Relaxed structures from a DFT study of these cases:
- a C dangling bond (backed by three Si, a C adatom over a second-layer C) with added H near the interface of nitrided SiO2 on the polar faces of 4H-SiC
- a C dangling bond (backed by three Si, a C adatom over a second-layer C) near the interface of nitrided SiO2 on the polar faces of 4H-SiC

They can include metastable forms and reference structures, such as a clean host or a free molecule. Learned potentials proposed many of the starting structures, and made any amorphous part.

A periodic cell (C83H3N13O62Si122, charge +2), relaxed in r2SCAN:
283
Lattice="11.0972 0 0 -0.4268 11.089 0 -0.4669 -0.38 26.8402" pbc="T T T"
C 7.977 0.689 0.545
C 2.018 2.046 0.717
C 3.278 7.276 0.7
C 0.202 7.933 0.692
C 10.121 2.927 0.8
C 6.335 6.501 0.761
N 4.994 1.364 0.93
C 1.207 5.044 0.873
N 8.366 8.771 0.894
N 5.396 9.552 0.873
N 2.439 10.234 0.949
N 10.533 10.955 0.904
N 7.085 3.595 0.982
N 4.184 4.271 0.983
N 9.242 5.81 1.019
Si 7.094 9.994 1.246
Si 9.719 1.122 1.301
Si 6.672 1.888 1.345
Si 5.019 7.837 1.277
Si 1.985 8.535 1.333
Si 10.038 9.272 1.291
Si 1.567 0.31 1.353
Si 3.746 2.575 1.358
Si 0.755 3.317 1.424
Si 8.769 4.122 1.429
Si 5.832 4.765 1.436
Si 2.936 5.502 1.426
Si 8.042 7.063 1.405
Si 4.129 10.743 1.356
Si -0.166 6.235 1.468
C 9.673 1.117 3.216
C 6.699 1.842 3.245
C 4.983 7.755 3.206
C 1.983 8.479 3.239
C 10.116 9.219 3.217
C 7.118 10.012 3.187
C 1.567 0.362 3.254
C 3.701 2.578 3.266
C 0.735 3.318 3.301
C 8.822 4.073 3.307
C 5.843 4.815 3.312
C 2.87 5.548 3.305
C -0.127 6.269 3.329
C 7.973 7.042 3.29
C 4.132 10.718 3.252
Si 8.827 10.468 3.835
Si 6.266 0.124 3.868
Si 3.277 0.854 3.883
Si 0.289 1.588 3.877
Si 8.396 2.337 3.88
Si 5.415 3.075 3.893
Si 2.442 3.814 3.912
Si 10.538 4.545 3.922
Si 7.545 5.314 3.918
Si 4.568 6.047 3.908
Si 1.581 6.769 3.91
Si 9.684 7.518 3.908
Si 6.689 8.281 3.854
Si 3.701 8.99 3.857
Si 0.712 9.721 3.865
C 6.266 0.122 5.779
C 3.28 0.858 5.788
C 0.288 1.588 5.784
C 8.401 2.335 5.783
C 5.42 3.079 5.792
C 2.432 3.817 5.814
C 10.539 4.55 5.819
C 7.543 5.309 5.808
C 4.556 6.045 5.815
C 1.576 6.771 5.817
C 9.685 7.509 5.814
C 6.683 8.263 5.774
C 3.7 8.988 5.776
C 0.716 9.716 5.772
C 8.825 10.456 5.751
Si 1.572 0.347 6.376
Si 9.673 1.086 6.37
Si 6.695 1.844 6.398
Si 3.719 2.584 6.4
Si 0.723 3.314 6.398
Si 8.816 4.069 6.395
Si 5.836 4.81 6.413
Si 2.85 5.543 6.431
Si -0.128 6.276 6.426
Si 7.966 7.033 6.412
Si 4.981 7.77 6.411
Si 1.999 8.499 6.412
Si 10.108 9.238 6.397
Si 7.116 9.98 6.39
Si 4.132 10.714 6.396
C 1.574 0.337 8.268
C 9.67 1.077 8.259
C 6.695 1.853 8.298
C 3.724 2.593 8.296
C 0.717 3.296 8.326
C 8.811 4.081 8.283
C 5.83 4.816 8.312
C 7.97 7.033 8.316
C 4.977 7.765 8.313
C 1.997 8.497 8.324
C 10.109 9.238 8.302
C 7.113 9.979 8.296
C 4.131 10.716 8.306
C 2.838 5.538 8.362
C -0.125 6.271 8.354
Si 10.048 2.804 8.827
Si 7.964 0.612 8.911
Si 4.994 1.353 8.922
Si 2.04 2.033 8.852
Si 7.109 3.586 8.919
Si 1.139 5.025 8.939
Si 9.249 5.8 8.938
Si 6.26 6.542 8.941
Si 8.399 8.763 8.93
Si 5.409 9.486 8.937
Si 2.428 10.219 8.935
Si -0.557 10.961 8.905
Si 4.139 4.318 8.954
Si 3.279 7.277 8.961
Si 0.289 8.018 8.951
C 2.055 2.012 10.737
C 10.025 2.799 10.694
C -0.123 -0.099 10.825
C 7.961 0.631 10.821
C 4.99 1.373 10.821
C 7.122 3.608 10.816
C 9.266 5.816 10.845
C 6.265 6.559 10.845
C 8.403 8.789 10.833
C 5.406 9.497 10.846
C 4.14 4.34 10.868
C 3.283 7.299 10.869
C 0.28 8.049 10.862
C 2.429 10.225 10.861
Si 0.664 3.113 11.023
C 1.151 5.075 11.056
Si 9.668 1.107 11.393
Si 6.69 1.889 11.434
Si 3.722 2.605 11.44
Si 8.832 4.082 11.41
Si 7.973 7.067 11.445
Si 1.583 0.349 11.464
Si 5.866 4.841 11.486
Si 2.918 5.606 11.538
Si -0.167 6.37 11.532
Si 4.993 7.779 11.507
Si 1.987 8.512 11.497
Si 10.098 9.29 11.474
Si 7.104 10.005 11.452
Si 4.141 10.742 11.46
C 0.908 4.102 12.425
C 9.719 1.209 13.304
C 6.685 1.929 13.304
C 3.678 2.653 13.33
C 8.909 4.089 13.304
C 7.992 7.104 13.311
C 7.103 10.053 13.341
C 5.917 4.876 13.401
C 4.982 7.784 13.432
C 1.976 8.536 13.378
C 10.097 9.362 13.387
C 4.133 10.764 13.352
C 1.589 0.439 13.477
C 2.9 5.617 13.469
C -0.148 6.391 13.473
Si 2.273 3.867 13.687
Si -0.395 4.542 13.697
Si 0.293 1.662 13.911
Si 8.399 2.417 13.922
Si 7.675 5.376 13.925
Si 3.691 9.039 13.949
Si 8.783 10.57 13.948
Si 6.254 0.209 13.956
Si 3.342 0.942 14.007
Si 5.426 3.18 13.997
Si 9.646 7.657 13.995
Si 6.7 8.313 13.993
Si 4.606 6.04 14.108
Si 1.585 6.808 14.119
Si 0.703 9.742 14.086
C 0.708 3.304 14.723
O 8.007 5.454 15.526
H 6.719 8.312 15.472
O 3.629 1.033 15.624
O 8.418 2.236 15.553
O 3.483 9.019 15.566
O 8.562 10.804 15.569
N 6.303 0.465 15.691
N 5.368 3.149 15.746
O 4.609 5.746 15.735
N 9.484 7.818 15.696
H 0.678 3.247 15.814
N 0.722 9.465 15.821
N 1.666 6.854 15.881
Si 7.923 0.808 16.211
Si 5.055 1.515 16.31
Si 2.141 8.503 16.326
Si 9.034 6.32 16.439
O 10.436 5.461 16.634
Si -0.636 8.81 16.728
Si 5.039 4.537 16.766
Si 0.646 6.297 17.201
O 6.177 5.173 17.729
O 0.027 7.712 17.729
O 7.924 0.92 17.781
O 3.93 3.969 17.84
O 8.297 6.721 17.781
O 2.577 8.507 17.845
O 9.744 9.729 17.838
O 4.912 1.562 17.916
O 1.184 5.692 18.616
Si 6.927 6.351 18.552
O 6.029 7.696 18.667
O 0.352 0.642 18.797
Si 4.013 2.634 18.787
O 2.538 2.023 18.994
Si 10.04 10.507 19.23
Si 7.643 0.426 19.299
O 6.076 10.354 19.317
Si 2.505 8.887 19.407
O 2.149 10.462 19.463
Si 1.757 0.766 19.608
Si 5.592 8.844 19.735
O 9.048 -0.154 19.799
O 7.462 5.821 19.966
O 4.002 8.759 19.978
O 7.411 1.773 20.15
O 10.168 6.23 20.132
Si 0.709 6.395 20.056
O 1.46 7.856 20.107
O 4.66 2.857 20.233
O -0.357 9.825 20.555
Si 8.834 5.534 20.784
O 8.952 3.906 20.891
O 6.279 8.444 21.131
O 1.393 0.899 21.191
Si 7.936 2.729 21.369
O 1.222 5.658 21.403
Si 5.147 2.639 21.763
Si 0.215 10.683 21.841
O 6.568 3.402 21.939
O 5.444 1.087 22.146
O 7.601 10.437 22.15
O 8.594 6.16 22.241
O 8.669 1.839 22.509
Si 6.619 9.21 22.5
O 10.529 0.027 22.79
O 3.992 3.128 22.764
O 1.278 9.908 22.787
Si 8.976 0.326 23.006
Si 1.308 5.78 23.012
O 5.304 9.809 23.217
Si 5.279 0.237 23.516
Si 7.734 6.626 23.508
O 2.363 6.92 23.454
O 7.341 8.179 23.468
O 1.835 4.37 23.565
O 6.401 5.72 23.672
O -0.09 6.126 23.738
O 3.72 0.23 23.859
Si 3.191 3.662 24.052
Si 2.043 10.356 24.153
O 8.62 0.003 24.571
O 4.597 7.32 24.735
O 6.134 0.855 24.77
O 4.205 4.681 24.798
Si 5.304 5.861 24.838
O 8.638 6.542 24.826
Si 2.998 7.526 24.801
O 2.578 9.062 24.937
O 1.508 0.125 25.123
O 2.653 2.532 25.083
Si 10.127 6.046 25.093
O -0.058 2.153 25.21
O 8.26 2.361 25.354
Si 7.593 0.857 25.503
O 9.976 4.464 25.467
Si 1.422 1.647 25.673
Si 9.728 2.904 25.814
O 2.514 6.699 26.126
O -0.283 7.129 26.129
O 6.143 5.845 26.218
H 0.782 4.671 26.622

A periodic cell (C83H3N13O62Si122, charge +1, net moment 1 μB), relaxed in r2SCAN:
283
Lattice="11.0972 0 0 -0.4268 11.089 0 -0.4669 -0.38 26.8402" pbc="T T T"
C 7.978 0.69 0.545
C 2.019 2.048 0.718
C 3.279 7.277 0.701
C 0.203 7.935 0.693
C 10.122 2.929 0.801
C 6.336 6.503 0.763
N 4.996 1.365 0.93
C 1.208 5.046 0.873
N 8.367 8.773 0.894
N 5.397 9.553 0.873
N 2.44 10.235 0.949
N 10.535 10.957 0.904
N 7.087 3.597 0.982
N 4.185 4.273 0.983
N 9.244 5.812 1.018
Si 9.72 1.123 1.306
Si 6.673 1.89 1.35
Si 5.02 7.839 1.283
Si 1.986 8.536 1.337
Si 10.039 9.274 1.296
Si 7.095 9.995 1.251
Si 1.568 0.312 1.358
Si 3.748 2.577 1.364
Si 0.756 3.319 1.428
Si 8.77 4.123 1.434
Si 5.834 4.766 1.441
Si 2.936 5.503 1.431
Si 8.043 7.064 1.409
Si 4.13 10.745 1.361
Si -0.165 6.237 1.472
C 9.675 1.119 3.217
C 6.7 1.844 3.246
C 4.985 7.757 3.207
C 1.984 8.481 3.239
C 10.117 9.221 3.217
C 7.12 10.014 3.186
C 1.569 0.364 3.254
C 3.702 2.579 3.267
C 0.737 3.321 3.302
C 8.824 4.075 3.307
C 5.845 4.817 3.313
C 2.871 5.549 3.305
C -0.126 6.271 3.329
C 7.975 7.043 3.29
C 4.133 10.72 3.252
Si 8.829 10.47 3.84
Si 6.268 0.126 3.873
Si 3.278 0.856 3.888
Si 0.291 1.591 3.883
Si 8.398 2.339 3.886
Si 5.416 3.076 3.898
Si 2.443 3.816 3.918
Si 10.539 4.547 3.929
Si 7.547 5.315 3.924
Si 4.569 6.048 3.914
Si 1.582 6.77 3.916
Si 9.686 7.519 3.914
Si 6.691 8.283 3.859
Si 3.702 8.992 3.862
Si 0.713 9.723 3.871
C 6.267 0.123 5.778
C 3.281 0.86 5.788
C 0.29 1.592 5.784
C 8.403 2.337 5.784
C 5.42 3.081 5.793
C 2.434 3.82 5.814
C 10.541 4.553 5.82
C 7.545 5.31 5.81
C 4.557 6.046 5.815
C 1.577 6.773 5.817
C 9.688 7.511 5.815
C 6.685 8.265 5.772
C 3.702 8.99 5.774
C 0.718 9.718 5.772
C 8.827 10.459 5.75
Si 1.573 0.35 6.385
Si 9.676 1.088 6.378
Si 6.697 1.846 6.404
Si 3.718 2.586 6.408
Si 0.725 3.318 6.41
Si 8.82 4.07 6.404
Si 5.838 4.811 6.42
Si 2.85 5.545 6.442
Si -0.125 6.278 6.439
Si 7.97 7.035 6.418
Si 4.984 7.771 6.415
Si 2 8.5 6.418
Si 10.109 9.241 6.405
Si 7.118 9.982 6.395
Si 4.134 10.715 6.402
C 1.575 0.339 8.269
C 9.672 1.078 8.261
C 6.696 1.855 8.297
C 3.722 2.594 8.298
C 0.719 3.301 8.323
C 8.815 4.08 8.286
C 5.833 4.816 8.312
C 7.974 7.035 8.316
C 4.981 7.767 8.31
C 1.999 8.499 8.32
C 10.111 9.242 8.302
C 7.116 9.98 8.293
C 4.133 10.718 8.303
C 2.838 5.54 8.361
C -0.121 6.274 8.354
Si 10.058 2.804 8.838
Si -0.128 -0.124 8.921
Si 7.966 0.613 8.918
Si 4.993 1.355 8.925
Si 2.033 2.037 8.864
Si 7.112 3.586 8.925
Si 9.255 5.802 8.945
Si 6.263 6.543 8.944
Si 8.402 8.765 8.936
Si 5.411 9.488 8.939
Si 2.428 10.22 8.943
Si 4.138 4.321 8.959
Si 1.14 5.026 8.98
Si 3.281 7.279 8.962
Si 0.29 8.021 8.957
C 2.055 2.004 10.741
C 10.024 2.793 10.698
C -0.121 -0.092 10.831
C 7.96 0.629 10.816
C 4.988 1.374 10.817
C 7.125 3.608 10.815
C 9.272 5.817 10.845
C 6.27 6.558 10.843
C 8.406 8.79 10.834
C 5.41 9.499 10.841
C 4.14 4.343 10.866
C 3.294 7.309 10.862
C 0.279 8.064 10.859
C 2.43 10.225 10.854
C 1.162 5.117 11.035
Si 0.65 3.058 11.09
Si 9.664 1.107 11.428
Si 6.69 1.886 11.434
Si 3.717 2.606 11.443
Si 8.838 4.081 11.416
Si 7.979 7.068 11.448
Si 1.587 0.346 11.506
Si 5.867 4.84 11.486
Si 2.919 5.62 11.536
Si -0.157 6.385 11.532
Si 4.997 7.782 11.503
Si 1.992 8.515 11.496
Si 10.101 9.302 11.483
Si 7.105 10.007 11.455
Si 4.139 10.74 11.458
C 0.921 4.151 12.371
C 9.697 1.195 13.299
C 6.678 1.926 13.302
C 3.673 2.65 13.324
C 8.914 4.083 13.303
C 7.996 7.101 13.312
C 7.098 10.044 13.339
C 4.134 10.758 13.346
C 5.92 4.872 13.399
C 4.986 7.779 13.425
C 1.979 8.525 13.377
C 10.099 9.366 13.395
C 1.601 0.42 13.455
C 2.905 5.616 13.458
C -0.147 6.393 13.465
Si 2.252 3.863 13.665
Si -0.374 4.528 13.674
Si 6.25 0.203 13.949
Si 8.407 2.399 13.912
Si 7.683 5.368 13.921
Si 3.692 9.033 13.94
Si 3.324 0.931 13.99
Si 5.416 3.174 13.986
Si 9.655 7.66 13.99
Si 6.702 8.31 13.987
Si 8.778 10.585 13.952
Si 4.604 6.037 14.097
Si 1.587 6.799 14.106
Si 0.718 9.759 14.082
Si 0.252 1.531 14.207
C 0.726 3.34 14.713
O 8.397 2.232 15.55
O 8.003 5.455 15.527
H 6.718 8.303 15.467
O 3.617 1.028 15.613
O 3.494 9.001 15.562
O 8.518 10.773 15.58
N 6.287 0.462 15.687
N 5.356 3.147 15.741
O 4.612 5.749 15.73
N 9.492 7.815 15.697
H 0.718 3.383 15.802
N 0.738 9.454 15.822
N 1.667 6.84 15.878
Si 7.909 0.803 16.201
Si 5.038 1.51 16.293
Si 2.148 8.489 16.314
Si 9.032 6.322 16.434
O 10.425 5.46 16.655
Si -0.622 8.809 16.719
Si 5.033 4.535 16.752
Si 0.644 6.294 17.192
O 6.167 5.168 17.728
O 0.034 7.711 17.731
O 7.908 0.92 17.776
O 3.927 3.973 17.84
O 8.286 6.727 17.775
O 2.59 8.49 17.838
O 9.759 9.726 17.836
O 4.897 1.557 17.906
Si 6.919 6.348 18.541
O 1.184 5.69 18.615
O 6.016 7.69 18.672
O 0.335 0.657 18.817
Si 4.009 2.633 18.774
O 2.533 2.028 19.002
Si 10.034 10.507 19.225
Si 7.636 0.422 19.286
O 6.066 10.352 19.321
Si 2.5 8.885 19.391
O 2.133 10.458 19.442
Si 1.752 0.768 19.603
Si 5.581 8.842 19.733
O 9.036 -0.169 19.791
O 7.457 5.821 19.959
Si 0.705 6.398 20.044
O 3.991 8.767 19.983
O 10.164 6.231 20.131
O 1.456 7.86 20.105
O 7.409 1.764 20.15
O 4.66 2.851 20.225
O -0.365 9.827 20.558
Si 8.829 5.533 20.774
O 8.948 3.905 20.886
O 6.268 8.444 21.133
O 1.405 0.891 21.194
Si 7.933 2.725 21.361
O 1.216 5.665 21.398
Si 5.145 2.636 21.752
Si 0.214 10.682 21.838
O 6.565 3.398 21.935
O 5.442 1.085 22.145
O 8.589 6.154 22.236
O 7.604 10.431 22.152
O 8.666 1.838 22.506
Si 6.617 9.209 22.498
O 10.531 0.033 22.791
O 3.992 3.126 22.758
O 1.272 9.904 22.791
Si 8.976 0.327 23.005
Si 1.304 5.783 23.005
O 5.308 9.811 23.223
Si 5.279 0.238 23.517
Si 7.733 6.621 23.503
O 2.358 6.921 23.453
O 7.338 8.174 23.464
O 1.836 4.371 23.555
O 6.4 5.715 23.672
O -0.091 6.124 23.738
O 3.72 0.228 23.858
Si 3.19 3.662 24.044
Si 2.042 10.356 24.153
O 8.619 0.005 24.57
O 4.595 7.319 24.725
O 6.135 0.859 24.77
O 4.203 4.68 24.791
Si 5.302 5.861 24.837
O 8.638 6.539 24.821
Si 2.997 7.525 24.8
O 2.579 9.062 24.935
O 1.509 0.127 25.123
O 2.65 2.533 25.076
Si 10.127 6.045 25.094
O -0.057 2.153 25.211
O 8.262 2.361 25.353
Si 7.594 0.858 25.505
O 9.976 4.464 25.465
Si 1.423 1.648 25.676
Si 9.728 2.904 25.818
O 2.518 6.7 26.126
O -0.285 7.131 26.128
O 6.138 5.848 26.217
H 0.784 4.673 26.623

A periodic cell (C83H3N13O62Si122, charge +2), relaxed in HSE06:
283
Lattice="11.0972 0 0 -0.4268 11.089 0 -0.4669 -0.38 26.8402" pbc="T T T"
C 7.982 0.687 0.561
C 2.024 2.047 0.735
C 3.281 7.279 0.711
C 0.199 7.929 0.701
C 10.123 2.926 0.824
C 6.332 6.503 0.772
C 1.208 5.044 0.895
N 8.367 8.771 0.919
N 5.397 9.551 0.899
N 10.536 10.953 0.928
N 4.998 1.363 0.957
N 7.088 3.595 1.007
N 4.186 4.27 1.009
N 9.241 5.809 1.045
N 2.442 10.233 0.973
Si 9.722 1.119 1.321
Si 5.019 7.838 1.302
Si 10.039 9.27 1.312
Si 7.096 9.994 1.268
Si 1.57 0.309 1.372
Si 6.675 1.887 1.365
Si 3.751 2.575 1.382
Si 0.759 3.316 1.444
Si 2.939 5.503 1.445
Si 8.041 7.062 1.424
Si 1.984 8.533 1.35
Si 4.131 10.743 1.38
Si 8.769 4.121 1.452
Si 5.835 4.766 1.457
Si -0.168 6.234 1.488
C 9.675 1.116 3.233
C 4.983 7.755 3.224
C 10.117 9.218 3.232
C 7.119 10.012 3.203
C 1.569 0.362 3.27
C 6.701 1.841 3.261
C 3.703 2.577 3.284
C 0.737 3.318 3.319
C 8.824 4.073 3.326
C 5.845 4.816 3.33
C 2.871 5.548 3.321
C -0.127 6.269 3.347
C 7.972 7.042 3.306
C 1.983 8.478 3.253
C 4.132 10.717 3.271
Si 8.829 10.467 3.847
Si 6.268 0.124 3.882
Si 3.278 0.854 3.897
Si 0.29 1.588 3.89
Si 8.398 2.336 3.894
Si 5.418 3.074 3.905
Si 2.444 3.815 3.926
Si 10.54 4.544 3.936
Si 7.546 5.314 3.932
Si 4.568 6.047 3.923
Si 1.581 6.769 3.924
Si 9.684 7.517 3.922
Si 6.689 8.282 3.868
Si 3.7 8.989 3.871
Si 0.713 9.72 3.877
C 6.266 0.122 5.789
C 3.28 0.858 5.798
C 0.289 1.588 5.794
C 8.402 2.334 5.793
C 5.421 3.079 5.801
C 2.433 3.818 5.825
C 10.54 4.549 5.831
C 7.543 5.309 5.819
C 4.555 6.045 5.826
C 1.576 6.771 5.827
C 9.685 7.508 5.824
C 6.683 8.263 5.783
C 3.7 8.988 5.785
C 0.717 9.715 5.781
C 8.825 10.455 5.759
Si 1.573 0.346 6.381
Si 9.674 1.085 6.375
Si 6.696 1.844 6.404
Si 3.72 2.583 6.406
Si 0.724 3.313 6.406
Si 8.817 4.069 6.4
Si 5.837 4.809 6.419
Si 2.85 5.543 6.44
Si -0.127 6.276 6.434
Si 7.966 7.033 6.418
Si 4.982 7.77 6.417
Si 1.999 8.498 6.418
Si 10.108 9.237 6.403
Si 7.116 9.98 6.396
Si 4.133 10.713 6.403
C 1.574 0.335 8.27
C 9.67 1.074 8.261
C 6.695 1.853 8.3
C 3.725 2.593 8.299
C 0.717 3.294 8.333
C 8.81 4.081 8.285
C 5.83 4.816 8.315
C 7.97 7.033 8.319
C 4.978 7.765 8.316
C 1.997 8.496 8.326
C 10.109 9.237 8.304
C 7.113 9.978 8.299
C 4.131 10.715 8.309
C 2.837 5.537 8.366
C -0.124 6.27 8.358
Si 10.046 2.802 8.824
Si 7.963 0.611 8.91
Si 4.994 1.352 8.921
Si 2.041 2.03 8.85
Si 7.108 3.586 8.918
Si 1.138 5.024 8.949
Si 9.249 5.8 8.937
Si 6.26 6.542 8.941
Si 8.399 8.763 8.929
Si 5.408 9.485 8.937
Si 2.428 10.218 8.935
Si -0.557 10.96 8.905
Si 4.139 4.318 8.954
Si 3.279 7.277 8.96
Si 0.289 8.017 8.951
C 2.057 2.008 10.732
C 10.022 2.797 10.687
C -0.123 -0.099 10.82
C 7.959 0.631 10.815
C 4.989 1.373 10.816
C 7.121 3.608 10.811
C 9.266 5.815 10.839
C 6.265 6.558 10.841
C 8.403 8.789 10.828
C 5.405 9.496 10.842
C 4.139 4.341 10.864
C 3.284 7.3 10.864
C 0.279 8.051 10.856
C 2.429 10.224 10.856
Si 0.661 3.105 11.01
C 1.151 5.077 11.05
Si 9.664 1.105 11.383
Si 6.688 1.889 11.424
Si 3.722 2.605 11.432
Si 8.832 4.082 11.4
Si 7.973 7.067 11.436
Si 7.102 10.005 11.444
Si 1.583 0.346 11.459
Si 5.866 4.841 11.48
Si 2.918 5.608 11.53
Si -0.167 6.372 11.523
Si 4.992 7.778 11.5
Si 1.987 8.51 11.488
Si 10.097 9.291 11.466
Si 4.141 10.741 11.452
C 0.91 4.118 12.392
C 9.718 1.209 13.289
C 6.683 1.93 13.292
C 3.676 2.655 13.317
C 8.911 4.088 13.29
C 7.992 7.105 13.298
C 7.1 10.053 13.328
C 4.131 10.763 13.34
C 5.919 4.875 13.391
C 4.981 7.781 13.422
C 1.974 8.533 13.366
C 10.096 9.363 13.376
C 1.588 0.438 13.463
C 2.898 5.616 13.456
C -0.149 6.39 13.459
Si 2.268 3.869 13.661
Si -0.392 4.541 13.671
Si 6.252 0.211 13.941
Si 0.295 1.668 13.881
Si 8.398 2.417 13.906
Si 7.678 5.377 13.91
Si 3.688 9.036 13.935
Si 8.78 10.572 13.934
Si 3.342 0.943 13.991
Si 5.422 3.181 13.985
Si 9.647 7.657 13.982
Si 6.7 8.313 13.977
Si 4.605 6.037 14.096
Si 1.582 6.805 14.105
Si 0.702 9.739 14.07
C 0.709 3.307 14.692
O 8.417 2.236 15.533
O 8.018 5.457 15.507
H 6.722 8.313 15.455
O 3.477 9.011 15.549
O 3.63 1.036 15.604
O 8.555 10.809 15.551
N 6.3 0.472 15.672
N 5.364 3.151 15.732
O 4.604 5.736 15.72
N 9.486 7.82 15.682
H 0.677 3.242 15.782
N 0.723 9.459 15.8
N 1.66 6.848 15.865
Si 7.919 0.812 16.189
Si 5.051 1.519 16.29
Si 2.135 8.494 16.303
Si 9.037 6.322 16.424
O 10.434 5.462 16.622
Si -0.629 8.808 16.711
Si 5.039 4.536 16.756
Si 0.642 6.295 17.188
O 6.174 5.181 17.712
O 0.026 7.709 17.71
O 7.918 0.923 17.758
O 3.941 3.967 17.838
O 8.288 6.724 17.758
O 2.568 8.501 17.821
O 9.779 9.739 17.822
O 4.906 1.561 17.895
Si 6.927 6.353 18.539
O 1.174 5.693 18.607
O 6.028 7.693 18.666
O 0.331 0.667 18.803
Si 4.01 2.625 18.772
O 2.532 2.017 18.961
Si 10.04 10.515 19.221
Si 7.635 0.416 19.269
O 6.064 10.352 19.282
Si 2.493 8.888 19.379
O 2.121 10.457 19.427
Si 1.749 0.77 19.589
Si 5.58 8.85 19.718
O 9.029 -0.187 19.762
O 7.47 5.824 19.948
O 3.989 8.768 19.947
Si 0.704 6.396 20.047
O 7.411 1.752 20.133
O 10.167 6.218 20.131
O 1.45 7.859 20.083
O 4.637 2.821 20.23
O -0.36 9.855 20.557
Si 8.833 5.516 20.771
O 8.942 3.889 20.857
O 6.255 8.474 21.122
O 1.413 0.91 21.175
Si 7.926 2.718 21.344
O 1.216 5.682 21.405
Si 5.14 2.629 21.757
Si 0.22 10.713 21.838
O 6.558 3.399 21.9
O 7.636 10.421 22.149
O 5.45 1.089 22.167
O 8.589 6.112 22.239
O 8.644 1.839 22.5
Si 6.634 9.212 22.491
O 10.538 0.077 22.781
O 4 3.127 22.766
O 1.273 9.941 22.793
Si 8.98 0.337 23.004
Si 1.307 5.779 23.014
O 5.343 9.82 23.237
O 7.354 8.156 23.43
Si 5.296 0.238 23.536
O 1.846 4.365 23.538
Si 7.741 6.606 23.501
O 2.354 6.915 23.472
O 6.406 5.712 23.695
O -0.082 6.108 23.761
O 3.739 0.215 23.877
Si 3.195 3.665 24.047
Si 2.045 10.365 24.161
O 8.623 0.014 24.567
O 4.59 7.321 24.725
O 6.144 0.859 24.791
O 4.201 4.687 24.794
Si 5.298 5.866 24.847
O 8.648 6.543 24.818
Si 2.994 7.528 24.811
O 2.56 9.058 24.935
O 1.522 0.14 25.135
O 2.652 2.546 25.086
Si 10.129 6.044 25.11
O -0.048 2.167 25.239
O 8.274 2.358 25.377
Si 7.604 0.858 25.515
O 9.973 4.469 25.5
Si 1.432 1.657 25.689
Si 9.735 2.908 25.841
O 6.113 5.858 26.239
O 2.532 6.718 26.151
O -0.294 7.124 26.155
H 0.778 4.67 26.646
